crystal, space group, functional, result
Au2CrPd5, I4/mmm, r2SCAN, mean Bader charge (Cr) 1.03 e; mean Bader charge (Pd) -0.08 e; mean Bader charge (Au) -0.31 e
O6Sr2UZr, P2_1/c, r2SCAN+U, distance to the next valence band of its spin 0.34 eV
As2BiLa6Sb3, C2/m, r2SCAN+rVV10, field gradient Vzz (Bi) 1.07 ×10²¹ V/m²; field gradient's asymmetry (Bi) 0.06; quadrupole coupling size (Bi) 10.9 MHz; highest NQR line (Bi) 1.81 MHz; field gradient Vzz (As) -0.56 ×10²¹ V/m²; field gradient's asymmetry (As) 0.92
Ca2CuZn4Ga3, P-4m2, r2SCAN, mean Bader charge (Ca) 1.40 e; mean Bader charge (Cu) -0.35 e; mean Bader charge (Zn) -0.27 e; mean Bader charge (Ga) -0.46 e
Rh2PdPt9, P4/mmm, r2SCAN, nearest neighbours (Rh–Pt) 2.75 Å; nearest neighbours (Pt–Pt) 2.76 Å; nearest neighbours (Pd–Pt) 2.77 Å
WO2(SeO3), Cc, HSE06, computed band gap 3.68 eV
Ba3Ga3Zn2, C2/m, r2SCAN, states at the Fermi level per eV per atom of its element (Ba 5d) 0.55; states at the Fermi level per eV per atom of its element (Zn 3d) 0.011; states at the Fermi level per eV per atom of its element (Ga 4s) 0.029; states at the Fermi level per eV per atom of its element (Ga 4p) 0.64
La8RuRh2Pd, P2/m, r2SCAN, mean Bader charge (La) 1.02 e; mean Bader charge (Ru) -2.10 e; mean Bader charge (Rh) -2.05 e; mean Bader charge (Pd) -1.92 e